At the PBEsol on HSE06 geometries level, Rh_Si in 4H-silicon carbide (4H, q = -1, S = 1, Si(h) site, approx. Cs symmetry) (remark: the ground state is unsure) shows an integrated spin density summed over all C sites of 0.86 electrons, an integrated spin density summed over all Rh sites of 0.73 electrons and an integrated spin density summed over all Si sites of 0.41 electrons.